Formula  Space group  Method  Result
Y3MgZn2  P4/mmm  r2SCAN  mean Bader charge (Y) 1.33 e; mean Bader charge (Mg) -0.65 e; mean Bader charge (Zn) -1.67 e
La2AgAs  Cmcm  r2SCAN+rVV10  mean Bader charge (La) 1.45 e; mean Bader charge (Ag) -1.13 e; mean Bader charge (As) -1.76 e
CsRbFeBr4  P-1  r2SCAN+U+rVV10  mean Bader charge (Cs) 0.86 e; mean Bader charge (Rb) 0.85 e; mean Bader charge (Fe) 1.16 e; mean Bader charge (Br) -0.72 e
NH4Li(H2PO4)2  P21/c  r2SCAN+rVV10  mean Bader charge (Li) 0.90 e; mean Bader charge (P) 3.87 e; mean Bader charge (O) -1.52 e; mean Bader charge (N) -1.17 e; mean Bader charge (H) 0.58 e